Calculated properties

Q: What does PBEsol+D3 give for Mg4Cd2TeSe5 (#1) (remark: doubtful: it includes the strain energy of another functional's geometry)?
A: The energy of mixing from Mg2CdTe3 and Mg2CdSe3 in the Cc structure is 9.367 meV/atom.